DFT results

* VIr2TeSe5 in Cm: DFT (PBEsol) volume 20.0 Å³ per atom
* rhombohedral La6RuIr2Rh in R3, neutral Rh interstitial, supercell of 30 atoms: DFT (r2SCAN) largest shift of a host atom 0.109 Å
* rock-salt TiN in Fm-3m: DFT (LDA) density of states within about 0.4 eV of the Fermi level 0.418 states/eV per atom
* CdO in P63/m, (10-10) surface, 4.9 Å film: DFT (PBEsol) surface energy 0.92 J/m²; vs experiment: CdO (Fm-3m): mean surface energy = 0.5 J/m² (rough surface enthalpy from heat of dissolution of powder, heat of solution calorimetry)
* trirutile Ta2VO6, Ag dopant on a Ta site, 1 out of 8: DFT (r2SCAN) (remark: not the ground state; doubtful) calculated gap between filled and empty levels 0.146 eV
* CaOBr, Se dopant on a Br site in a sheet, 1 out of 8: r2SCAN+rVV10 substitution energy 2.98 eV
* cubic TiSiO4 in F-43m, neutral vacancy on the Si sublattice, supercell of 24 atoms: DFT (PBEsol) net spin moment of the cell 4 μB, largest spin moment on one atom 0.703 μB
* orthorhombic Ta2Ge in Pnma, (100) surface plane, 6.8 Å thick: HSEsol (remark: doubtful: it includes the strain energy of another functional's geometry) surface energy 3.31 J/m²
* tetragonal Sr3CaZn2 in P4/mmm, neutral interstitial N atom, supercell of 24 atoms: hybrid DFT (HSE06) density of states within about 0.4 eV of the Fermi level 0.630 states/eV per atom
* orthorhombic CdTe in Pnma, (001) surface plane, 15.3 Å thick: DFT (LDA) (remark: doubtful: it includes the strain energy of another functional's geometry) surface energy 0.20 J/m²
* monoclinic TaNb2MoAs8 in Pm: DFT (LDA) (remark: doubtful: it includes the strain energy of another functional's geometry) formation energy -0.49 eV per atom
* TiTa3W2N6 in P3m1, P substituting for N (site 4 of 6), 16.7% P: hybrid DFT (HSE06) net spin moment of the cell 0.929 μB, largest spin moment on one atom 0.530 μB
* TiPtS2Se2 in Pm, neutral Li interstitial, 24-atom cell: hybrid DFT (HSE06) calculated widest gap near the Fermi level 0.946 eV, calculated gap between filled and empty levels 0.000 eV
* orthorhombic Sr2Ga3 in Cmcm, (001) surface plane, 8.6 Å thick: DFT (PBEsol) density of states within about 0.2 eV of the Fermi level 0.799 states/eV per atom
* tetragonal V5Ir4Pt in P4/mmm: DFT (PBEsol) lowest optical phonon at the zone centre (negative if imaginary) 55.35 cm⁻¹
* Mo2GaC MAX phase in P63/mmc, Ru substituting for Mo, 1 in 16: r2SCAN+rVV10 substitution energy 0.73 eV